Simulation summary

Calculations on ErSCl in Pmmn, No. 59 with r²SCAN+rVV10 yield a lattice thermal conductivity in r2SCAN with dispersion forces at 300 K in the best direction of 8.6 W/(m K).

With r²SCAN+rVV10, we obtain for CdI2-type magnesium diiodide in P3̄m1, No. 164 a lattice thermal conductivity in r2SCAN with dispersion forces at 300 K in the best direction of 3.8 W/(m K).